According to r²SCAN with spin–orbit coupling, CaNbVIr2 (space group I-4m2) has a magnetocrystalline anisotropy constant of 0.82 MJ/m³ and an E_MAE of 0.50 meV per magnetic atom.

According to r²SCAN with spin–orbit coupling, La2FeCo3Si4 (space group No. 115) has a magnetocrystalline anisotropy constant of 0.12 MJ/m³ and an E_MAE of 0.031 meV per magnetic atom.

At the r²SCAN with spin–orbit coupling level, Li2Cu2IrO6 (space group No. 12) shows a magnetocrystalline anisotropy constant of 4.09 MJ/m³ and an E_MAE of 0.97 meV per magnetic atom.

At the r²SCAN with spin–orbit coupling level, V2CS (space group No. 166) shows a magnetocrystalline anisotropy constant of -0.098 MJ/m³ and an E_MAE of -0.014 meV per magnetic atom.